Computed values

RhTa3W2 (P4/mmm, no. 123) / r2SCAN meta-GGA / free-carrier plasma energy without interband screening 4.55 eV / minimum unscreened ħω_p over polarizations 3.89 eV / lowest plasmon frequency 23.21 eV / quasi-static Q_LSPR (−ε1/ε2) at 633 nm 0.11 / opaque-surface solar absorptance α_sol 36 % / luminous transmittance of a 10 nm thick film 15 %
Li5S8Zr3 (R-3m, no. 166) / r2SCAN meta-GGA / free-carrier plasma energy without interband screening 2.38 eV / minimum unscreened ħω_p over polarizations 1.69 eV / lowest plasmon frequency 0.98 eV / width of the transparent region above the plasmon frequency 0.20 eV / opaque-surface solar absorptance α_sol 76 % / luminous transmittance of a 10 nm thick film 80 %
CaSbSn (P4/nmm, no. 129) / r2SCAN+rVV10 / free-carrier plasma energy without interband screening 4.06 eV / minimum unscreened ħω_p over polarizations 2.27 eV / lowest plasmon frequency 13.39 eV / opaque-surface solar absorptance α_sol 53 % / luminous transmittance of a 10 nm thick film 36 % / spectral width of the indefinite-permittivity range 0.18 eV
CaCs2InSb2 (Ibam, no. 72) / r2SCAN+rVV10 / free-carrier plasma energy without interband screening 1.87 eV / minimum unscreened ħω_p over polarizations 0.43 eV / lowest plasmon frequency 0.76 eV / onset of interband transitions 0.88 eV / width of the transparent region above the plasmon frequency 0.12 eV / opaque-surface solar absorptance α_sol 68 %
MnPtCuZn (F-43m) / r2SCAN meta-GGA / free-carrier plasma energy without interband screening 4.70 eV / lowest plasmon frequency 13.82 eV / quasi-static Q_LSPR (−ε1/ε2) at 633 nm 0.15 / opaque-surface solar absorptance α_sol 37 % / luminous transmittance of a 10 nm thick film 21 % / mean interband ε″ (800–2500 nm) 39
NScZr (P-6m2, no. 187) / r2SCAN meta-GGA / free-carrier plasma energy without interband screening 2.16 eV / minimum unscreened ħω_p over polarizations 1.35 eV / lowest plasmon frequency 14.43 eV / opaque-surface solar absorptance α_sol 47 % / luminous transmittance of a 10 nm thick film 28 % / spectral width of the indefinite-permittivity range 0.00 eV
AsHfNi2 (P6_3/mmc, no. 194) / r2SCAN meta-GGA / free-carrier plasma energy without interband screening 3.65 eV / minimum unscreened ħω_p over polarizations 2.79 eV / lowest plasmon frequency 19.27 eV / opaque-surface solar absorptance α_sol 52 % / luminous transmittance of a 10 nm thick film 27 % / spectral width of the indefinite-permittivity range 0.00 eV
CrGe3Nd (P6_3/mmc, no. 194) / r2SCAN meta-GGA / free-carrier plasma energy without interband screening 2.18 eV / minimum unscreened ħω_p over polarizations 1.36 eV / lowest plasmon frequency 16.00 eV / opaque-surface solar absorptance α_sol 46 % / luminous transmittance of a 10 nm thick film 15 % / spectral width of the indefinite-permittivity range 0.00 eV